Simulation summary

Si(CH3)3(OC(CH3)(CHC(CH3)(O))) adsorbate on the (111) surface of platinum / optB88-vdW//rev-vdW-DF2 (remark: the same calculation in rev-vdW-DF2 missed its lab check) / adsorption energy E_ads (negative = bound): -1.91 eV / E_form using CH4, H2O, SiH4 and H2 gases as references: 3.61 eV
amorphous InZnO_x (In/Zn = 1/5), In atom (neighbours O at 2.07, 2.08, 2.13, 2.14 and 2.18 Å; nearest metal Zn at 2.82 Å; 5.03 Å from the defect) at an O vacancy holding one H (charge 0; as H on metal; the missing O was bonded to 2 In and 1 Zn; nearest metals Zn at 2.0 Å, In at 2.1 Å, In at 2.6 Å, Zn at 2.8 Å and Zn at 3.0 Å) / LAK on r2SCAN geometries (remark: not checked against measurements; a learned potential made the glass; it may ionize in a larger cell; the isotropic part lacks core polarization; this form is never the stable one in HSE06) / Fermi contact term for ¹¹⁵In: 84.0 MHz / smallest-magnitude principal value of the ¹¹⁵In hyperfine tensor: 80.0 MHz / ¹¹⁵In HFCC (intermediate-magnitude principal component): 80.0 MHz / largest-magnitude eigenvalue of the In-115 hyperfine matrix: 90.0 MHz
Si on C(111) diamond fully capped with H (one per top C atom), single-adatom limit / transition-state theory on HSE06//r2SCAN+rVV10 (remark: the same calculation in r2SCAN+rVV10 missed its lab check on barriers; the prefactor is assumed, and may be tenfold off; only a scale, as the barrier is under 3 kT) / hopping rate per path in the easiest direction at 25 °C: 4.9e+11 s⁻¹ / hopping rate per path in the easiest direction at 100 °C: 1e+12 s⁻¹ / hopping rate per path in the easiest direction at 250 °C: 2.6e+12 s⁻¹ / hopping rate per path in the easiest direction at 400 °C: 4.6e+12 s⁻¹
splitting of the Ge-H bond of the SiGe model compound Ge(GeH3)(SiH3)2-H by the F⁻ anion in water, 3 further explicit waters, etchant at 1 mol/L, direct path with no adduct / PBE0-D3(BJ)/SMD//B3LYP-D4 (remark: this method missed its lab check; ωB97M-V's barriers for Ge and SiGe are far above those from measured etch rates) / free energy of activation ΔG_act (25 °C, max. rise from reactants or any prior minimum): 181.2 kJ/mol / log10(k_Eyring/s⁻¹) per bond at 25 °C with 1 mol/L etchant: -19.0
(OH + H)/Si(100)-(2×1) (one pair per dimer, all OH on one side of the row), C atom (in C2H2; bonded to H and C, and to Si of the surface; one of 2 alike) of reacted C2H2 (inserted into a surface Si-Si bond), coverage 0.85 per nm² / PBEsol ΔSCF on r2SCAN+rVV10 geometries (remark: the surface is metastable, as it has a lower form; other products may be lower; less sure, as electrons probably drifted into a level that the hole pulls down) / E_B(C 1s) (adsorbate-free surface E_vac = 0, calibrated to one experimental line): 288.24 eV
a shorted capacitor of wurtzite Al0.67Sc0.33N (0001) on Pt(111) and under W-ended WN(0001), 8 cation planes thick, ordered alloy with zigzag chains of the rarer cation, fcc Pt and NiAs-type WN strained to fit the film, abrupt single-domain model / PBEsol on r2SCAN+rVV10 geometries (remark: not checked against measurements) / difference in average electron barrier height of the two interfaces (polarization up minus down): 0.12 eV / energy difference between the two polarisation directions (upward minus downward): 2.09 J m-2
decomposition of Al(CH3)3* to Al(CH3)2* + CH3* on CH3-covered Al/Ir-terminated IrAl(110) at 7.8 CH3/nm², 1.02 nm² cell / r2SCAN+rVV10//rev-vdW-DF2 (remark: the same calculation in rev-vdW-DF2 missed its lab check on clean surfaces' barriers; the surface itself rearranges; the layer rearranges into a higher form than its reference, and a lower one may exist; getting through the layer probably has a higher barrier; no saddle was found on the path) / E_max of the proposed path vs. gas-phase reactant: 0.95 eV
Ir in place of one W atom 4.6 Å below the W(100) surface / rev-vdW-DF2 / z(Ir) − z(top atoms of clean surface): -4.67 Å / distance of Ir from the ideal lattice position: 0.03 Å / minimum Ir–W interatomic distance: 2.75 Å / Bader effective charge of Ir: -1.15 e / max. host atom displacement: 0.05 Å
aluminum on Si sites in the tetragonal WSi2(110) / N-terminated TiN(111) coincidence interface, one solute atom per 0.71 nm², matched at 4:9 surface cells, rotated by 0.2°, TiN strained by 1.2% and 0.4% / RPBE (remark: the same calculation in r2SCAN missed its lab check; an idealized interface, with no sites tried inside the TiN; the fracture surfaces are metastable) / Rice-Wang strengthening energy per solute atom (positive = strengthening, negative = embrittling), solute remaining on the WSi2 surface: 0.37 eV
clean (0001) face of Al2O3 in the alpha phase, S atom (bonded to C, and to Al of the surface) of intact adsorbed COS, coverage 0.73 per nm² / HSE06 ΔSCF on r2SCAN+rVV10 geometries (remark: not checked against measurements) / S 2p3/2 binding energy shift relative to S bonded to C in gas-phase COS: -2.53 eV
Ca-doped tetragonal (P42/nmc) ZrO2 with Ca on 6.25% of cation sites and compensating vacancies on 3.12% of O sites, clamped to the polar phase's (001) plane at +2% biaxial strain, in its own lowest orientation, one quasi-random Zr30Ca2O62 cell / r2SCAN+rVV10 (remark: the tetragonal cell is distorted, and is tetragonal only on average) / crystallographic density: 5.635 g/cm^3 / effective IR-active phonon frequency: 243 cm^-1
fluorinated monoclinic HfO2(-111) surface with 18.3 F atoms per nm², one impact of a neutral 25 eV Ar atom, incident at 75° from the normal, on a line that passes 0.66 Å from F 1.8 Å above the top and 1.29 Å from F 1.0 Å above the top, slab at 0 K / r2SCAN molecular dynamics (remark: not checked against measurements; one trajectory, not a mean) / outgoing kinetic energy of the scattered argon projectile: 15.25 eV / E_out/E_in for reflected Ar: 61.0 % / exit angle of the scattered Ar from the surface normal: 70 deg / scattering angle of reflected Ar relative to the incident direction: 35 deg